DFT results

1. WPSb(010) surface in Cmc2$_1$, film 12.1 angstroms in thickness: DFT (LDA) work function Φ 4.8 eV
2. AlInN$_2$ in Cm, Pb$_{\mathrm{Al}}$ (site 1 of 3), 1 out of 9: DFT-PBE a-axis length 12.47 Å, cell length b 3.375 Å, c lattice constant 8.066 Å, average nearest-neighbor distance at the 4-coordinate dopant site 2.278 Å, change in average atomic volume 3.722 %
3. HfCo$_2$Si$_2$ in I4/mmm, -1.5% biaxial strain in the (001) plane, indexed on the ordered cell: DFT-PBE a-axis length 3.680 Å, c lattice constant 9.700 Å
4. Sn$_5$Ge$_3$Si$_2$ in Cm, Sb$_{\mathrm{Sn}}$ (next to 4 Sn), 1 out of 15: DFT-PBEsol (remark: doubtful) density of states within about 0.4 eV of the Fermi energy 0.170 states/eV per atom
5. VLiCs$_2$S$_4$(100) surface in Fddd, film 5.8 angstroms in thickness: DFT-PBE E$_{surf}$ 0.8 J/m2
6. rock-salt BaS in Fm-3m, (110) surface, 11.4 Å film: BLYP+D3(BJ) calculated min. direct gap 1.692 eV; vs measured: bulk BaS (NaCl type, Fm-3m): smallest direct gap 3.94 eV (single crystal, 2 K, direct gap at X point)
7. PtPBr in P3m1: PET-OMat-S (machine-learned potential) (remark: doubtful: it includes the strain energy of another functional's geometry) formation energy from the elements -0.3 eV atom⁻¹
8. PtNiSi in I-4m2, (100) surface, 9.7 Å film: DFT-PBE density of states within about 0.2 eV of the Fermi energy 0.430 states/eV per atom
9. CuPt-ordered In$_2$AsSb(11$\bar{2}$0) surface in R3m, film 8.9 angstroms in thickness: DFT-PBEsol IP 4.7 eV
10. ZrO$_2$ (zirconium(IV) oxide) in P4$_2$/nmc, (101) face, film 14.7 angstroms in thickness: DFT-PBEsol E$_{surf}$ 1.2 J/m2; vs measured: ZrO2 (tetragonal, P42/nmc): mean surface energy 0.9 J/m² (nanostructure, surface enthalpy, nanocrystalline samples, area from XRD crystallite size, oxide melt solution calorimetry)
11. TiS$_2$ (titanium disulphide) in P$\bar{3}$m1, 2D sheet, thickness of 2 layers: DFT (LDA) work function Φ 6.1 eV
12. AlCuRu in F$\bar{4}$3m: DFT (r2SCAN) calculated E$_{LUMO}$ − E$_{HOMO}$ 0.000 eV